Sb2SeTe2 [R3m], sheet, 1 layer / r²SCAN+D3(BJ) (remark: doubtful) / ionization energy 5.04 eV